Simulation summary

gallium arsenide by PET-OMAD-S (machine-learned potential) -> incompressibility 64 GPa [experimental value: bulk modulus = 74.8 GPa (single crystal, 300 K, from single-crystal elastic constants)]
NaCl-type barium selenide, -2% biaxial strain in the (001) plane by SCAN -> strain energy 10.67 meV per atom, mean in-plane stress (negative in compression) -2.288 GPa
hcp Pb in P63/mmc by PBE (remark: doubtful: it includes the strain energy of another functional's geometry) -> energy relative to fcc 20.43 meV per atom
In2AlP3 in P3m1 by LDA -> average volume per atom 23.1 Å3/atom